Simulation summary

Compound, Symmetry, System, Theory, Result
GaV2O5, "P-1, No. 2", -, r2SCAN+U, capacity on filling it with Li 35 mAh/g
Sc5Sb3S, "P6_3/mcm, No. 193", -, r2SCAN, shear modulus 53 GPa; Young's modulus 133 GPa
Ho4AlSe2, "Cmcm, No. 63", -, r2SCAN+rVV10, formation energy -1.3 eV/atom
InAsS3, "Cm, No. 8", (310) facet, r2SCAN+rVV10, surface energy 0.4 J/m2
phenakite (Be2SiO4), -, -, r2SCAN+rVV10, "lowest optical vibration at Γ 160 cm⁻¹; highest vibration at Γ, with the longitudinal shift 1127 cm⁻¹"
ErCoB, P4/nmm, -, r2SCAN, shear modulus 73 GPa; Young's modulus 175 GPa
elpasolite Cs2KScCl6, -, -, r2SCAN, formation energy -2.4 eV/atom
CsTlSe2, "C2/c, No. 15", -, r2SCAN, volume 40 Å³/atom
C14H12O3N4, P21, "gap: HSE06, wavelength: 589, thickness: 500", "r2SCAN+D4 with independent particles and HSE06's gap, at long wavelengths", long-wave refractive index by independent particles 1.96; long-wave birefringence by independent particles 0.605
MnAl2Si, "P4_2/mnm, No. 136", "(111) facet, nonmagnetic calculation", r2SCAN, work function 4.4 eV
Rb2K5O2Br3, "I4/mmm, No. 139", -, r2SCAN, formation energy -1.6 eV/atom
CeNi(BO3)2, "R-3, No. 148", -, r2SCAN+U, largest atomic moment 1.72 μB; magnetisation 0.00 T; lead of parallel spins over the best other order -1 meV per magnetic atom
HfTi3As2, I4mm, -, r2SCAN, shear modulus 71 GPa; Young's modulus 184 GPa
Ca2PdSi, "P2_1/m, No. 11", -, r2SCAN, bulk modulus 49 GPa
BaAl2Sb2O7, "R32, No. 155", (01-12) facet, r2SCAN, surface energy 0.9 J/m2
Al5P3Se3, Pmm2, -, the RPA on formation and cohesion (on r2SCAN's orbitals), cohesive energy by the RPA 3.96 eV per atom; formation energy by the RPA -0.93 eV per atom